{"compound": "Ge(111) saturated with one H on every outermost Ge atom", "system": "reaction Ge-H* + WF6 → Ge-WF5* + HF (ligand exchange on a hydrogen-ended surface), 1.25 nm² cell", "method": "transition-state theory on rev-vdW-DF2//r2SCAN+rVV10", "remark": "not checked against measurements", "log10 of the number of barrier crossings per second per free site from the gas at 1 Torr, 100 °C": -17.5, "log10 of the number of barrier crossings per second per free site from the gas at 1 Torr, 200 °C": -13.4, "log10 of the number of barrier crossings per second per free site from the gas at 1 Torr, 300 °C": -10.8, "log10 of the number of barrier crossings per second per free site from the gas at 1 Torr, 400 °C": -8.9, "log10[k(100 °C)/s⁻¹], starting from the adsorbed state": -10.2, "log10[k(200 °C)/s⁻¹], starting from the adsorbed state": -5.6}
{"compound": "(10-10) facet of LaCl3", "system": "ligand transfer Cl* + Hacac → acac* + HCl, which hands acac to a top La atom (originally bonded to 8 Cl), 1.96 nm² cell", "method": "transition-state theory on ωB97M-V//r2SCAN+rVV10", "remark": "r2SCAN+rVV10 missed its lab check on barriers; a lower path may exist; the products lie above the transition state", "common logarithm of the reaction frequency per free site in s⁻¹ at 350 °C, gas supplied at 1 Torr": 4.4, "log10 of the kinetic constant in s⁻¹ for the adsorbed molecule passing over the barrier at 150 °C": 2.9, "log10 of the kinetic constant in s⁻¹ for the adsorbed molecule passing over the barrier at 250 °C": 4.9, "log10 of the kinetic constant in s⁻¹ for the adsorbed molecule passing over the barrier at 350 °C": 6.3}